First-principles data

formula, symmetry, case, theory, remark, result
ScSbS3, "R3c, no. 161", -, r²SCAN+D3(BJ)-ATM, -, mean electronic relative permittivity 8.363; long-wavelength refractive index (mean over directions) 2.892
BaBrI, "P4/nmm, no. 129", -, DFT-r2SCAN, -, mean electronic relative permittivity 3.702; long-wavelength refractive index (mean over directions) 1.924; birefringence (extraordinary less ordinary index) 0.017
Sr2CaF6, "Immm, no. 71", -, DFT-r2SCAN, -, mean electronic relative permittivity 2.173; long-wavelength refractive index (mean over directions) 1.474
BaSr2H3O3Br3, R3, -, DFT (LDA), -, mean electronic relative permittivity 3.259; long-wavelength refractive index (mean over directions) 1.805; birefringence (extraordinary less ordinary index) -0.050
Cs2Li3AgCl4I2, P1, -, DFT-r2SCAN, -, mean electronic relative permittivity 2.737; long-wavelength refractive index (mean over directions) 1.655
CsK3Ag2Sb2, "Pm, no. 6", -, DFT-PBEsol, doubtful, mean electronic relative permittivity 7.451; long-wavelength refractive index (mean over directions) 2.730
Mg4BiSbN6, "Cm, no. 8", -, AM05, doubtful, mean electronic relative permittivity 6.547; long-wavelength refractive index (mean over directions) 2.559
Sr4As2ClBr, "P2/m, no. 10", ε_biax = -1% in the (100) plane, EV93, -, mean electronic relative permittivity 5.143; long-wavelength refractive index (mean over directions) 2.268
K2NaIBr2, Immm, -, DFT-PBEsol, -, mean electronic relative permittivity 2.881; long-wavelength refractive index (mean over directions) 1.697
AlPOTe2Se, "P1, no. 1", -, DFT (LDA), doubtful, mean electronic relative permittivity 7.198; long-wavelength refractive index (mean over directions) 2.683
KTlGe2Br6, "R3, no. 146", -, DFT-PBEsol, doubtful, mean electronic relative permittivity 6.418; long-wavelength refractive index (mean over directions) 2.533
AgAuTlBiCl6, "R3, no. 146", -, SG4, -, mean electronic relative permittivity 4.534; long-wavelength refractive index (mean over directions) 2.129
KInS, "P2_1/m, no. 11", ε_biax = +1% in the (001) plane, DFT-PBEsol, doubtful, mean electronic relative permittivity 7.321; long-wavelength refractive index (mean over directions) 2.706
LiBiSSe, "R3m, no. 160", -, DFT-PBEsol, doubtful, mean electronic relative permittivity 11.35; long-wavelength refractive index (mean over directions) 3.369
Ba4SiGeTe4Se4, "Pm, no. 6", -, DFT-PBEsol, doubtful, mean electronic relative permittivity 8.365; long-wavelength refractive index (mean over directions) 2.892
Al6P3As2Sb, "P-4m2, no. 115", -, DFT-PBEsol, doubtful, mean electronic relative permittivity 9.387; mean lattice thermal conductivity at 300 K 27.84 W/(m K); lattice thermal conductivity across the c axis at 300 K 33.04 W/(m K); lattice thermal conductivity along the c axis at 300 K 17.44 W/(m K); mean lattice thermal conductivity at 300 K with a single isotope of each element 28.05 W/(m K); long-wavelength refractive index (mean over directions) 3.064
KTe, "Pbam, no. 55", ε_biax = -2.4% in the (001) plane, DFT-PBEsol, doubtful, mean electronic relative permittivity 9.167; long-wavelength refractive index (mean over directions) 3.028
YSc2Al2N5, "Cm, no. 8", -, DFT-r2SCAN, -, mean electronic relative permittivity 7.594; long-wavelength refractive index (mean over directions) 2.756
Zn4S3Se, "P-4m2, no. 115", -, DFT-r2SCAN, doubtful: two programs disagree under PBEsol, mean electronic relative permittivity 5.670; long-wavelength refractive index (mean over directions) 2.381; birefringence (extraordinary less ordinary index) -0.004
Sr2ScTaO6, R-3, -, N12, -, mean electronic relative permittivity 4.593; long-wavelength refractive index (mean over directions) 2.143; birefringence (extraordinary less ordinary index) -0.019
Li3Cl2At, "Imm2, no. 44", ε_biax = -1.2% in the (001) plane, r²SCAN+D3(BJ), -, mean electronic relative permittivity 2.904; long-wavelength refractive index (mean over directions) 1.704
LaPdP, "F-43m, no. 216", -, DFT-PBEsol, doubtful, mean electronic relative permittivity 15.91; long-wavelength refractive index (mean over directions) 3.988
Ca4Si2Se7S, Pm, "+1.6% biaxial strain in the (100) plane, other dimensions held", r²SCAN+D4, -, mean electronic relative permittivity 5.238; long-wavelength refractive index (mean over directions) 2.289
ScBiSbInO6, "R3, no. 146", -, DFT-PBEsol, -, mean electronic relative permittivity 5.599; long-wavelength refractive index (mean over directions) 2.366; birefringence (extraordinary less ordinary index) -0.112